Br adlayer on the Mo(110) surface, 1.12 nm² of surface per periodic cell / RPBE//rev-vdW-DF2 (remark: at best metastable in rev-vdW-DF2; a forced packing, past saturation) / average formation energy per adsorbate with respect to Br₂ gas, 12.5 adsorbates/nm² -0.87 eV
180° domain wall on the (112̄0) plane in wurtzite ZnS, armchair domain wall between opposite polarities, +4% biaxial strain transverse to the polar axis / r2SCAN+rVV10 / average length of the bonds formed by Zn within a ferroelectric domain 2.371 Å / d_mean(Zn) at the domain wall 2.376 Å / average Zn bond length at the saddle point of domain-wall motion 2.390 Å
α-cristobalite SiO2(101) with 4.9 single silanols per nm², reaction O-SiMe3* + Si2Cl6 → O-Si(SiCl3)Cl2* + SiMe3Cl (inhibitor's displacement; following O-H* + SiMe3(NMe2) → O-SiMe3* + HNMe2; the grafted Si is bonded to one O of the surface; SiCl3 = trichlorosilyl), 1.63 nm² cell / r2SCAN+rVV10 (remark: not checked against measurements) / Ea from the adsorbed state 2.89 eV / transition-state energy relative to the separated reactants 2.25 eV / barrier for the back reaction of the adsorbed products 3.07 eV / energetic span of the reaction path, desorption included (largest rise from any state to a later one) 2.89 eV
WO3 in P21/c, interstitial C / hybrid DFT (HSE06) (remark: a lower state may be missing; the host's gap is unsure; this method missed its lab check) / (4+/3+) transition level above the valence band 2.48 eV / (4+/3+) transition level below the conduction band 0.63 eV
the gas-phase dissociation GaH3(thf) → GaH3 + THF, thf: tetrahydrofuran / r2SCAN-D4//ωB97X-D3(BJ) (remark: not checked against measurements) / BDE(0 K) 0.75 eV
amorphous InGaZnO₄, In atom (neighbours O at 1.99, 2.04, 2.06 and 2.14 Å; nearest metal Zn at 3.09 Å; 2.47 Å from the defect) at an O vacancy (charge +2; the missing O was bonded to 2 In and 1 Ga; nearest metals In at 2.3 Å, In at 2.5 Å, Ga at 3.0 Å, In at 3.2 Å and Ga at 3.4 Å) / DFT (r2SCAN) (remark: not checked against measurements; a learned potential made the glass; without the cell's charged background, about 0.2 eV higher per unit of positive charge; with the core hole its sign may differ) / In 1s binding energy shift without final-state effects, relative to the In average in the defect-free film 0.67 eV / change in the atom's initial-state In 1s binding energy on introducing the defect 0.80 eV
gas-phase bond fission of CH₂ClI yielding CHClI + H / r2SCAN-D4//ωB97X-D3(BJ) (remark: not checked against measurements) / BDE(0 K) 3.83 eV
hydroxylated (0001) surface of α-Al₂O₃ at a bridging OH coverage of 15.3 nm⁻², band of the bend of OH bonded to two Al (the highest in wavenumber of 3 such; 4 modes per cell) at the reacting site after the step O-H* + MoF6 → O-MoF5* + HF, cell covering 1.4 square nanometres / r2SCAN+rVV10 (remark: such values missed their lab check in r2SCAN+rVV10; the product may have lower forms) / harmonic wave number of the lowest-energy mode in the band 932 cm-1 / upper end of the band's harmonic frequency range 992 cm-1 / harmonic IR band position for out-of-plane polarization 979 cm-1 / ν̃_harm for in-plane polarised light 962 cm-1
amorphous In-Ga-Zn oxide (In:Ga:Zn = 2:1:2), Ga atom (bonded to 4 O; 3.87 Å from the defect) at an O vacancy (charge 0; the missing O was bonded to 1 In, 1 Ga and 1 Zn; nearest metals Ga at 1.5 Å, Zn at 1.6 Å, In at 2.2 Å, Zn at 3.3 Å and Zn at 3.4 Å) / LAK on r2SCAN geometries (remark: such values missed their lab check; a learned potential made the glass) / ⁷¹Ga quadrupolar coupling constant C_Q -19.2 MHz
rutile TiO₂ in P4₂/mnm, titanium vacancy (V_{Ti}), charge -3, spin 1/2, about C1 symmetry, nucleus: Ti with 6 O at 1.75 to 2.14 Å, 1.98 Å from the atom with the most spin / PBEsol on HSE06 geometries (remark: this charge is never the stable one) / A_iso(⁴⁷Ti) 2.81 MHz / axial component of the ⁴⁷Ti hyperfine tensor, (A∥ − a_iso)/2 0.15 MHz / N↑ − N↓ in the atom's Voronoi cell -0.024 electrons
non-crystalline In–Ga–Zn oxide with [In]:[Ga]:[Zn] = 3:1:2, Ga atom (bonded to 5 O; to 4 O without the defect; 3.38 Å from the defect) at interstitial H (charge -1; as H on metal; nearest metals Zn at 1.7 Å, In at 1.9 Å, Ga at 2.4 Å, Zn at 3.2 Å and In at 3.3 Å) / DFT (r2SCAN) (remark: such values missed their lab check; a learned potential made the glass; usually not the lowest form at this charge) / ⁷¹Ga quadrupolar coupling constant C_Q 15.1 MHz / quadrupolar asymmetry parameter ηQ 0.23
silicon (100) surface (2×1) whose dimers each carry one hydrogen atom and one OH group, with all the groups on the same side of the row, Cl atom (in Cl2HSi; bonded to Si; one of 2 alike) of reacted SiHCl3 (split into Cl2H2OSi (with OH from the slab, with no bond to the surface) and Cl (on Si)), coverage = 0.85/nm2 / HSE06 ΔSCF on r2SCAN+rVV10 geometries (remark: not checked against measurements; other products may be lower) / Cl 2p3/2 XPS chemical shift referenced to the Cl atom bonded to Si in the free SiHCl₃ molecule -1.95 eV
an isolated pair of neutral Sc and Zn atoms, lowest electronic state found, the interaction energy over the bare nuclei's repulsion / scalar-relativistic r2SCAN (remark: not checked against measurements) / φ(r = 1.1 Å) 0.00675 / φ(r = 1.2 Å) 0.00484 / φ(r = 1.3 Å) 0.00349 / φ(r = 1.4 Å) 0.00255 / φ(r = 1.5 Å) 0.00188 / φ(r = 1.6 Å) 0.00138
SiCl₄ on the mixed cobalt/silicon-terminated CoSi (100) surface / rev-vdW-DF2 / shortest interfacial Cl–Co bond, adsorbate Cl to surface Co 2.41 Å / longest intra-adsorbate Cl-Si bond length 2.08 Å
GaN, interstitial titanium atom (Tiᵢ), charge +3, spin 1/2, about Cs symmetry, nucleus: Ga with 4 N at 1.83 to 2.21 Å, 1 Ti at 2.46 Å and 3 Ga at 2.63 to 2.72 Å, 2.46 Å from the atom with the most spin / PBEsol on HSE06 geometries (remark: the isotropic part lacks core polarization) / ⁶⁹Ga isotropic hyperfine coupling 57.1 MHz / b(⁶⁹Ga) (axial hf term, A∥ = a + 2b) 17.9 MHz
amorphous In₂O₃, O atom (bonded to 3 In; 2.35 Å from the defect) at an O vacancy holding two H (charge +2; as one H on metal and a hydroxyl; the missing O was bonded to 4 In; nearest metals In at 2.0 Å, In at 2.1 Å, In at 2.7 Å, In at 2.8 Å and In at 3.8 Å) / DFT (r2SCAN) (remark: such values missed their lab check; a learned potential made the glass) / C_Q(¹⁷O) 3.44 MHz / quadrupolar asymmetry parameter ηQ 0.49
interstitial F in a stack of monoclinic HfO₂(001) sandwiched between TaC(001) electrodes, N = 7.5×10¹³ cm⁻², 2.3 Å from the electrode's outermost plane at interface 1 / hybrid DFT (HSE06) (remark: one site in one model; not checked against measurements) / formation energy at the Fermi energy of the electrode, using the F₂ molecule as the chemical potential reference -4.27 eV
gaseous 2-C4F8, name: (E)-octafluoro-2-butene / ωB97M-V without VV10//ωB97X-D3(BJ) / permanent dipole moment 0.00 D / mean static electronic polarizability volume α′ 8.58 Å^3
metathesis reaction Rh(CH₂CHCH₂)₃ + Al(C₂H₅)₃ → Rh(CH₂CHCH₂)₂(C₂H₅) + Al(CH₂CHCH₂)(C₂H₅)₂ in the gas phase / ωB97X-D3(BJ) / distance between the newly bonded Rh and C atoms in the first product 2.03 Å / Mayer bond order (MBO) of the newly formed Rh–C bond in the first product 0.96 / first product's Hirshfeld charge on rhodium 0.37 e / d(Al–C) of the new bond in the second product 2.00 Å / Al–C Mayer bond order in the second product (new bond) 1.52 / Hirshfeld charge on Al in the second product 0.48 e
AlN, palladium dopant on an aluminum site (Pd_{Al}) / DFT (r2SCAN) / nearest-neighbour distance dNN of Pd (neighbour: N), charge -1 2.15 Å / displacement of Pd from the lattice site in charge state -1 0.07 Å / nearest-neighbour distance dNN of Pd (neighbour: N), charge -2 2.16 Å / displacement of Pd from the lattice site in charge state -2 0.33 Å / nearest-neighbour distance dNN of Pd (neighbour: N), charge -3 2.18 Å / displacement of Pd from the lattice site in charge state -3 0.39 Å
the reaction Ir(CH2CHCHCH2)Cp(g) + 18 HCOOH(g) → Ir(s) + 27 CO(g) + 29/2 H2(g) + 9 H2O(g) / rev-vdW-DF2 (remark: this method missed its lab check, putting depositions too far uphill) / electronic contribution to the reaction energy 27.47 eV / Gibbs reaction energy at 200 °C, all gases at 1 bar each 1.71 eV / Gibbs reaction energy at 300 °C, all gases at 1 bar each -2.74 eV / Gibbs reaction energy at 400 °C, all gases at 1 bar each -7.20 eV
tetragonal (P42/nmc) phase of HfO₂ doped with Al on 6.25% of cation sites, with 1.56% of the O sites vacant for charge compensation, epitaxially strained to the (111) plane of the polar phase at 0% biaxial strain, in its own lowest-energy orientation, single Hf₃₀Al₂O₆₃ SQS / DFT (LDA) (remark: the same calculation in r2SCAN+rVV10 missed its lab check; the tetragonal cell is distorted, and is tetragonal only on average) / total energy difference with respect to the Pca2_1 ferroelectric film 20.0 meV per formula unit
amorphous HfO2 with 6.7 OH per nm², H2 adsorbed on a full inhibitor layer of butylphosphonic acid (bound by BuPO3H2 + OH* → PC4H10O3* + H2O; 3.3 per nm²), 1.19 nm² cell / transition-state theory on ωB97M-V//r2SCAN+rVV10 (remark: r2SCAN+rVV10 missed its lab check on layers' densities and losses; one patch of a glass that a learned potential made) / log10(k_des/s⁻¹) for molecular desorption at 150 °C 11.9 / log10(k_des/s⁻¹) for molecular desorption at 250 °C 11.7 / log10(k_des/s⁻¹) for molecular desorption at 350 °C 11.6 / log10(k_des/s⁻¹) for molecular desorption at 450 °C 11.5
epitaxial Cu strained to the in-plane lattice of Nb(110) / DFT-PBEsol (remark: the same calculation in r2SCAN+rVV10 missed its lab check on wetting) / film growth energy per atom for ML 1 with unstrained bulk metal as the reference (negative sign = wetting) -0.05 eV / per-atom energy of added monolayer 2 with the unstrained bulk metal as zero 0.22 eV / per-atom energy of added monolayer 3 with the unstrained bulk metal as zero 0.36 eV / energy per unit area to cover the bare substrate with one monolayer taken from the bulk metal -0.10 J m⁻² / cohesive energy per atom of the first monolayer on the substrate, including film–substrate bonding, vs. free atoms (positive = bound) 4.12 eV / subsurface burial energy of the first monolayer, per atom (negative if burial is favored) 0.75 eV